cubic ordered CdTe₀.₇₅Se₀.₂₅ (P-43m)
functional: PBE+D3(BJ)
remark: doubtful: it includes the strain energy of another functional's geometry
alloy formation enthalpy from the F-43m parent compounds CdTe and CdSe: 9.081 meV per atom

tetragonal ordered CdTe₀.₅Se₀.₅ (P-4m2)
functional: HSEsol
remark: doubtful: it includes the strain energy of another functional's geometry
alloy formation enthalpy from the F-43m parent compounds CdTe and CdSe: 15.45 meV per atom